First-principles data

## complexation reaction [Au(C2H8N2)(H2O)2]³⁺ + C2H8N2 = [Au(C2H8N2)2]³⁺ + 2 H2O in water, ligand, in any protonation state: ethylenediamine
DLPNO-CCSD(T)/CBS//B3LYP-D4 plus ωB97M-V/SMD solvation with no outer waters results
remark: the same calculation in ωB97M-V/SMD missed its lab check; the method's mean absolute error on like measurements is 9.5 log units
log10 K_assoc at T = 25 °C: 40.8

## the aqueous equilibrium [Ga(C3H4N2)2(H2O)4]³⁺ + C3H4N2 ⇌ [Ga(C3H4N2)3(H2O)3]³⁺ + H2O, ligand, in any protonation state: imidazole
ωB97M-V/SMD//B3LYP-D4 with no outer waters results
remark: this method missed its lab check; the method's mean absolute error on like measurements is 9.3 log units
log10 K_assoc at T = 25 °C: 6.6
ΔrG° at 25 °C: -37.9 kJ mol⁻¹

## [Ag(C2H7NO)(H2O)]⁺(aq) + C2H7NO(aq) ⇌ [Ag(C2H7NO)2]⁺(aq) + H2O, ligand, in any protonation state: ethanolamine
PBE0-D3(BJ)/SMD//B3LYP-D4 with no outer waters results
remark: the same calculation in ωB97M-V/SMD missed its lab check; the method's mean absolute error on like measurements is 10.0 log units
log10 K_assoc at T = 25 °C: 6.8

## the aqueous equilibrium [Rh(H2O)6]³⁺ + C2H8N2 ⇌ [Rh(C2H8N2)(H2O)4]³⁺ + 2 H2O, ligand, in any protonation state: ethylenediamine
LC-ωPBE-D3(BJ)/SMD//B3LYP-D4 with no outer waters results
remark: the same calculation in ωB97M-V/SMD missed its lab check; the method's mean absolute error on like measurements is 10.4 log units
log10 K_assoc at T = 25 °C: 35.6

## [Mo(H2O)6]³⁺(aq) + C2H4O7P2⁴⁻(aq) ⇌ [Mo(C2H5O7P2)(OH)(H2O)3]⁻(aq) + 2 H2O, ligand, in any protonation state: 1-hydroxyethane-1,1-diphosphonate
r²SCAN-D4/SMD//B3LYP-D4 with no outer waters results
remark: the same calculation in ωB97M-V/SMD missed its lab check; the method's mean absolute error on like measurements is 10.1 log units
log10 K_assoc at T = 25 °C: 50.9

## formation of [Ce(NCS)(H2O)7]²⁺ from [Ce(H2O)8]³⁺ and NCS⁻ in aqueous solution with release of H2O, ligand, in any protonation state: thiocyanate
PBE0-D3(BJ)/SMD//B3LYP-D4 with no outer waters results
remark: the same calculation in ωB97M-V/SMD missed its lab check; the method's mean absolute error on like measurements is 10.0 log units
log10 K_assoc at T = 25 °C: 4.2

## [VO(H2O)5]²⁺ + H2PO4⁻ = [VO(H2PO4)(H2O)4]⁺ + H2O (aqueous), ligand, in any protonation state: phosphate
r²SCAN-D4/SMD//B3LYP-D4 with no outer waters results
remark: the same calculation in ωB97M-V/SMD missed its lab check; the method's mean absolute error on like measurements is 10.1 log units
log10 K_assoc at T = 25 °C: 10.0

## [Sc(H2O)7]³⁺(aq) + C10H12N2O8⁴⁻(aq) ⇌ [Sc(C10H12N2O8)(H2O)]⁻(aq) + 6 H2O, ligand, in any protonation state: ethylenediaminetetraacetate
r²SCAN-D4/SMD//B3LYP-D4 with 12 explicit outer waters results
remark: the same calculation in ωB97M-V/SMD missed its lab check; the method's mean absolute error on like measurements is 2.9 log units; a structure keeps a stray imaginary mode
log10 K_assoc at T = 25 °C: 43.4